First-principles data

tantalum mononitride (space group P-6m2, no. 187), (10-10) cleavage through a layer of substitutional Ru on Ta sites, WC-type, Ru at 2.95 atoms/nm² (1 per 4 primitive cells of the plane), neutral cell, cleavage between planes 1.70 Å apart, N outermost on one fracture face and Ta on the other by PBEsol on rescaled r2SCAN geometries (remark: not checked against measurements; may be of another magnetic state; the clean faces are a reconstruction, which may need heat to form) => change in relaxed work of separation per Ru atom (bulk-to-surface segregation energy, negative if embrittling) -0.65 eV, relative change in relaxed cleavage energy compared with the pristine crystal -7.4 %, Griffith work of fracture after relaxation (both fracture surfaces together) 3.89 J/m²
Cu (space group Fm-3m), cleavage through a sheet of Ru on Cu sites in the (111) plane, 18.09 Ru per nm² or 1 per primitive cell of the plane, neutral cell, cut between atomic planes 2.06 Å apart by r2SCAN (remark: this method missed its lab check) => change in relaxed work of separation per Ru atom (bulk-to-surface segregation energy, negative if embrittling) 0.18 eV, relative change in relaxed cleavage energy compared with the pristine crystal 16.3 %
rhodium metal (space group Fm-3m, no. 225), (111) cleavage through a layer of substitutional Ru on Rh sites, Ru coverage 4.0 atoms nm⁻² or 1 per 4 primitive 1×1 cells, no net cell charge, cleavage through a 2.19 Å interlayer gap by r2SCAN (remark: this method missed its lab check; may be of another magnetic state; r2SCAN probably overstates the clean faces' magnetism) => change in relaxed work of separation per Ru atom (bulk-to-surface segregation energy, negative if embrittling) 0.26 eV, relative change in relaxed cleavage energy compared with the pristine crystal 3.6 %
titanium mononitride (space group Fm-3m, no. 225), (100) cleavage through a layer of substitutional Ru on Ti sites, 1 Ru per 4 primitive 2D cells (2.79 nm⁻²), neutral cell, cleavage plane between layers 2.12 Å apart, both faces expose Ti and N by r2SCAN (remark: not checked against measurements; may depend on the slab's thickness) => change in relaxed work of separation per Ru atom (bulk-to-surface segregation energy, negative if embrittling) -0.51 eV, relative change in relaxed cleavage energy compared with the pristine crystal -7.7 %, Griffith work of fracture after relaxation (both fracture surfaces together) 2.73 J/m²